With rev-vdW-DF2, we obtain for the Langmuir-Hinshelwood step hfac* + NH₃* → Hhfac* + NH₂* on Cu(111) (Hhfac: hexafluoroacetylacetone (enol), hfac: hexafluoroacetylacetonate) a transition-state N–H bond length for the bond being broken of 1.60 angstrom, a d(O–H) at the transition state for the incipient bond of 1.07 angstrom, a modulus of the imaginary harmonic frequency of the transition structure on a rigid slab of 254 cm⁻¹, a net charge on the adsorbate at the saddle point (Bader partitioning) of -0.65 e and an E_ZPE(TS) − E_ZPE(IS) of -0.08 eV. Calculations on a surface N atom (bonded to H and 2 Si, and to Ru of the adsorbate; donating an H bond to N; 2.0 Å below the adsorbate-free surface's top heavy atom) beside intact adsorbed RuO4 on amorphous Si₃N₄ bearing 4.3 NH₂ groups and 4.3 NH groups per square nanometer (adsorbed at an areal density of 0.86/nm²) with r²SCAN on r²SCAN+rVV10 geometries (remark: one small patch, and a learned potential made the glass; the surface is metastable, as it has a lower form; a bond of the surface opens) yield a Bader atomic charge q(N) in the electronic ground state of -1.89 e and a N Bader charge (core-hole state, incl. hole charge) of -1.56 e. Calculations on a Ga atom (neighbours O at 1.81, 1.81 and 1.86 Å; nearest metal Ga at 3.16 Å; 1.88 Å from the defect) with the most spin in its sphere at an O vacancy (charge +1; the missing O was bonded to 2 In and 1 Ga; nearest metals In at 1.7 Å, Ga at 1.9 Å, In at 2.3 Å, Ga at 3.7 Å and Ga at 3.7 Å) in non-crystalline InGaZnO₄ with r²SCAN (remark: a learned potential made the glass; this form is never the stable one in HSE06) yield a s-orbital spin population in the atom's PAW sphere of 0.044 electrons, a p spin population ρ_p inside the atom's PAW sphere of 0.065 electrons and a n_d↑ − n_d↓ in the atom's PAW sphere of 0.013 electrons. With transition-state theory on rev-vdW-DF2//r²SCAN+rVV10, we obtain for the reaction MoO2Cl2 → MoOCl2* + O* at a full inhibitor layer of pyridine (bound by pyridine → pyridine*; 2.5 per nm²) on clean Ru(0001) surface (in-plane cell area 1.57 nm², pressure of the gas 10 Pa) (remark: not checked against measurements; with estimated vibrations) a log10 of the surface reaction rate constant relative to the adsorbed state, k in s⁻¹, T = 400 °C of -0.7. Calculations on an O atom (bonded to 4 In; 3.84 Å from the defect) at an O vacancy (charge +2; the missing O was bonded to 2 In and 1 Zn; nearest metals In at 2.1 Å, Zn at 2.2 Å, In at 2.6 Å, In at 3.3 Å and In at 3.4 Å) in amorphous InGaZnO_x (In/Ga/Zn molar ratio 10/1/1) with r²SCAN (remark: not checked against measurements; a learned potential made the glass; without the cell's charged background, about 0.2 eV higher per unit of positive charge; with the core hole its sign may differ) yield an O 1s XPS binding energy shift (initial-state approximation) referenced to the mean of all O sites in the defect-free film of 0.01 eV and an initial-state chemical shift of the O 1s XPS binding energy from the same atom's defect-free value of -0.06 eV. With r²SCAN, we obtain for an O atom (neighbours Zn at 1.95 Å (which has 4 O), In at 2.06 Å (6 O), In at 2.08 Å (5 O)) in amorphous InGaZnO_x (In/Ga/Zn molar ratio 3/1/2) (quenched, defect-free, sample ID 7) (remark: not checked against measurements; a learned potential made the glass) an O 1s XPS binding energy shift (initial-state approximation) referenced to the mean of all O sites in the defect-free film of -0.33 eV. With PBE0-D3(BJ) on r²SCAN+rVV10 geometries, we obtain for the reaction Si-O + NH3 → Si-NH2 + H-O of one molecule with one Si-O bond in glassy Al₂SiO₅ (one 1.6 Å bond screened for low product energy, nearest neighbours 4 O for the attacked Si and 1 Si plus 1 Al for the leaving O, whose bond angle is 156°) (remark: a learned potential made the glass; the highest of 3 saddles; a higher saddle may lie on the way) a computed E_g(Γ) at the transition state of 6.26 eV. Calculations on the reaction Zn(CH3)2(g) → ZnCH3* + CH3* (dissociative adsorption; ZnCH3 goes to the Ga atom and CH3 to the As atom) at the two atoms of one dimer (bare Ga and bare As) on clean c(4×4)α-reconstructed GaAs(001) surface (central dimer of the block, 1.28 nm² surface cell) with transition-state theory on RPBE//r²SCAN+rVV10 (remark: r2SCAN+rVV10 missed its lab check on barriers; a barrierless path may exist; a lower path may exist) yield a log10 of the reaction rate per free site in s⁻¹ from the gas at 1 Torr and 400 °C of -7.6, a log10 of the reaction rate per free site in s⁻¹ from the gas at 1 Torr and 550 °C of -5.8 and a log10 of the reaction rate per free site in s⁻¹ from the gas at 1 Torr and 700 °C of -4.5. With r²SCAN+rVV10, we obtain for the etch step *OH + *OH → *O + H2O(g) (H2O forming from OH and a neighbouring OH; once the site has reacted with 2 HCl) on unmodified (101̄0) surface of B4-type (wurtzite) ZnO (simulation cell with a 1.34 nm² cross-section parallel to the surface) (remark: the initial surface may have a lower form) a zero-point vibrational energy correction to the activation barrier of -0.14 eV and a ΔZPE of reaction with the products at infinite separation of -0.12 eV. With HSE06 ΔSCF on HSE06+D3(BJ) geometries, we obtain for a W atom (bonded to 5 Se at 2.49 to 2.53 Å and 2 W at 3.09 to 3.11 Å; 2.5 Å from the defect's centre; 3.1 Å into the monolayer WSe2 from the interface) at a Se vacancy (charge 0; 1.6 Å into the monolayer WSe2 from the interface) in a stack of amorphous HfO2 on monolayer WSe2 (remark: atoms' shifts narrowly missed their lab check; one small model of the interface) a W 4f CLS vs. the same atom with the defect absent of 0.01 eV. Calculations on an O atom (in O3; bonded to 2 O) of reacted O3 (turned into CH3O3 (with CH3 from the slab, on Si)) on α-cristobalite SiO2(101) with 2.4 OSiMe3 and 2.4 OH per nm² (coverage 0.61 per nm²) with PBEsol ΔSCF on r²SCAN+rVV10 geometries (remark: its lab check passed, but had no case like this; one of several forms of this termination; other products may be lower; less sure, as electrons probably drifted into a level that the hole pulls down) yield a BE(O 1s) relative to E_vac of the surface prior to adsorption (single-line experimental calibration) of 539.84 eV and a XPS chemical shift of O 1s from the substrate component of 2.61 eV. With scalar-relativistic r²SCAN, we obtain for the niobium–barium neutral-atom pair in isolation (b = 0 trajectory on the lowest electronic state found, as a function of relative translational energy) (remark: not checked against measurements) a minimum internuclear distance at a collision energy of 1 eV of 2.105 angstrom, a minimum internuclear distance at a collision energy of 3 eV of 1.983 angstrom, a minimum internuclear distance at a collision energy of 10 eV of 1.772 angstrom, a minimum internuclear distance at a collision energy of 30 eV of 1.536 angstrom, a minimum internuclear distance at a collision energy of 100 eV of 1.247 angstrom and a minimum internuclear distance at a collision energy of 300 eV of 0.975 angstrom.